DFT results

| Formula | Case | Theory | Remark | Result |
|---|---|---|---|---|
| hydroxylated α-Al₂O₃(0001) termination with 15.3 μ-OH/nm² | surface O atom (bonded to 2 Al, and to Hf of the adsorbate; accepting an H bond from O; 0.1 Å above the adsorbate-free surface's top heavy atom; one of 2 alike) beside the adsorbed product of the step O-H* + O-Hf(OH)3* → (O)2Hf(OH)2* + H2O (earlier: HfCl4 binds at O-H and loses Cl as HCl, then H2O replaces the grafted group's Cl with OH, releasing HCl (three times)), surface coverage 0.73 nm⁻² | HSE06 ΔSCF on r²SCAN+rVV10 geometries | its lab check passed, but had no case like this; the product may have lower forms | O 1s core-electron binding energy (CEBE) from the adsorbate-free substrate's vacuum level on a scale anchored to one measured line 533.98 eV; O 1s relative binding energy (substrate line set to zero) -0.17 eV |
| bare (-111) surface of monoclinic HfO₂ | surface O atom (bonded to 2 Hf, and to Hf of the adsorbate; level with the adsorbate-free surface's top heavy atom) beside the adsorbed product of the step HfCp(NMe2)3 → Hf(C5H5)(NMe2)2* + NMe2*, surface coverage 0.76 nm⁻² | HSE06 ΔSCF on r²SCAN+rVV10 geometries | its lab check passed, but had no case like this; the product may have lower forms | O 1s core-electron binding energy (CEBE) from the adsorbate-free substrate's vacuum level on a scale anchored to one measured line 535.20 eV; O 1s relative binding energy (substrate line set to zero) -0.29 eV |
| pristine (101) facet of anatase TiO₂ | surface O atom (bonded to Ti, and to Mo of the adsorbate; 0.3 Å above the adsorbate-free surface's top heavy atom) beside reacted MoF6 (split into F5Mo (on O and Ti) and F (on Ti)), surface coverage 0.86 nm⁻² | r²SCAN ΔSCF on r²SCAN+rVV10 geometries | its lab check passed, but had no case like this; other products may be lower; less sure, as electrons probably drifted into a level that the hole pulls down | O 1s core-electron binding energy (CEBE) from the adsorbate-free substrate's vacuum level on a scale anchored to one measured line 537.39 eV; O 1s relative binding energy (substrate line set to zero) 1.81 eV; final-state contribution to the O 1s core-level shift relative to the substrate peak 0.43 eV |
| dried amorphous SiO2, with strained, exposed Si and 1.4 free OH per nm² | O atom (bonded to H and O; donating an H bond to O) of intact adsorbed H2O2, coverage 0.69 per nm² | PBEsol ΔSCF on r²SCAN+rVV10 geometries | its lab check passed, but had no case like this; one small patch, and a learned potential made the glass; the surface is metastable, as it has a lower form; less sure, as electrons probably drifted into a level that the hole pulls down | O 1s core-electron binding energy (CEBE) from the adsorbate-free substrate's vacuum level on a scale anchored to one measured line 539.99 eV; O 1s relative binding energy (substrate line set to zero) 1.82 eV |
| bare a-InGaZnO₄ surface | surface O atom (bonded to 3 Zn, and to Si of the adsorbate; 1.6 Å below the adsorbate-free surface's top heavy atom) beside intact adsorbed SiHCl3, surface coverage 0.86 nm⁻² | HSE06 ΔSCF on r²SCAN+rVV10 geometries | its lab check passed, but had no case like this; one small patch, and a learned potential made the glass; partly dissociated, with a bond stretched by over 18%; at best metastable, as a reacted form is lower | O 1s core-electron binding energy (CEBE) from the adsorbate-free substrate's vacuum level on a scale anchored to one measured line 537.66 eV; O 1s relative binding energy (substrate line set to zero) 1.61 eV |